Calculated properties

We ran r²SCAN on Zr2FeZn3 in R-3m, no. 166 and found that its formation energy per atom is -0.26 eV per atom.
We ran HSE06 on RbLa2Ti2TaO10 in P4mm and found that its calculated energy gap is 3.72 eV.